First-principles data

Q: What does rev-vdW-DF2 give for a neutral vacant C site (VC) (site 3 of 3) in ordered Ge₀.₂Si₀.₈C (C2) (40-atom simulation cell, with respect to the elemental phases) (remark: doubtful: it includes the strain energy of another functional's geometry)?
A: The formation energy is 2.96 eV.

Task: estimate the PET-OMAD-S (machine-learned potential) result for substitutional Sb on the Si site (SbSi) (8-fold site) in scandium platinum aluminum silicide Sc₂Pt₄AlSi₃ (P4̄m2) (substitution level 1/12).
Answer: substitution energy 1.13 eV

Task: estimate the DFT-r2SCAN result for a neutral P-on-Ga antisite (site 1 of 4) in InGa3P3As (Cm) (32-atom cell).
Answer: mean outward shift of the defect site's first shell of neighbours 0.051 Å and largest shift of a host atom 0.348 Å

Q: What does DFT-HSE06 give for a (100) film of Ag5Al3 (about 9 Å thick ({103} on the underlying tetragonal axes), with Cu for the outermost Ag)?
A: The computed band gap is 0.00 eV.

Q: What does DFT-PBEsol give for a neutral Au antisite on the Ti site (AuTi) (next to 4 Au and 8 Ti) in Ti₄AuAg intermetallic (P4/mmm) (cell size N_atoms = 24)?
A: The density of states within about 0.4 eV of the Fermi level is 0.856 states/eV per atom.

Q: What does MACE-MPA-0 (machine-learned potential) give for Y₃Pt₂Ni intermetallic (P2₁/m)?
A: The lowest optical phonon at the zone centre (negative if imaginary) is 48.53 cm⁻¹.

Task: estimate the rVV10 result for Ag substituting for Sb in SnSb2Te4 (R-3m) (1 in 8).
Answer: lattice constant a 4.401 Å, lattice constant c 41.54 Å, mean distance from the doped site to its 6 nearest neighbours 3.088 Å and change in volume per atom -2.554 %

Q: What does DFT (LDA) give for the (010) face of Zr₅TiZn₆ intermetallic (Cmmm) (slab thickness = 13.8 Å) (remark: doubtful: it includes the strain energy of another functional's geometry)?
A: The surface energy is 2.01 J/m².

Task: estimate the DFT-r2SCAN result for substitutional N on the B site (NB) (site 2 of 5) in MgB₇ (magnesium heptaboride) (C2/m) (substitution level 1/56).
Answer: substitution energy 0.28 eV

Task: estimate the DFT-HSE06 result for a neutral Pd-on-Sc antisite in Sc2PdCu (Fm-3m) (32-atom cell).
Answer: density of states within about 0.4 eV of the Fermi level 0.527 states/eV per atom

Task: estimate the r2SCAN+D3(BJ)-ATM result for an atomically thin sheet of Sn₄PtS₈Se₂ (Cm) (1L).
Answer: electron affinity 4.88 eV

Q: What does DFT-PBEsol give for a neutral vacant vanadium site (Va_V) (site 1 of 2) in magnesium vanadium hafnium oxide MgV₂HfO₆ (R3) (40-atom simulation cell, with respect to the elemental phases)?
A: The formation energy is 1.65 eV.